Computed values

We ran r2SCAN+rVV10 on the Sc2O3(100) (Ia-3)/ZrO2(100) (Pca21) interface and found that its ideal work of separation is 1.80 J/m², its minimum interfacial distance is 2.09 Å and its interface dipole barrier is -0.228 eV.
When the ZrTe3(001) (P21/m)/Bi2Te3(0001) (R-3m) interface, fit 2 is calculated with r2SCAN+rVV10 (remark: this method failed a lab check: work of separation), the ideal work of separation is 0.321 J/m².